{"formula": "titanium dioxide (TiO2)", "sg": "C2/m", "xc": "HSE06", "calculated bandgap [eV]": 4.52, "experiment": "TiO2 (phase not stated): band gap 3.2 eV (pure)"}
{"formula": "LaY2Zr6N9", "sg": "I4/mmm", "xc": "r²SCAN", "calculated bandgap [eV]": 0.00}
{"formula": "ordered Na1.5Li1.5As", "sg": "Cmce", "xc": "DD-RSH-CAM with spin-orbit coupling", "calculated bandgap [eV]": 1.66}
{"formula": "PtSnSe", "sg": "P213", "xc": "HSE06", "calculated bandgap [eV]": 0.79}
{"formula": "Y3Al3Cr2O12", "sg": "Ia-3d", "xc": "HSE06", "calculated bandgap [eV]": 4.97}
{"formula": "Zn2BeO3", "sg": "Imm2", "xc": "r²SCAN", "calculated bandgap [eV]": 2.32}
{"formula": "NaLiSn2Te3", "sg": "R3m", "xc": "HSEsol", "calculated bandgap [eV]": 1.24}
{"formula": "SiTe2", "sg": "I-42d", "xc": "DD-RSH-CAM with spin-orbit coupling", "calculated bandgap [eV]": 1.74}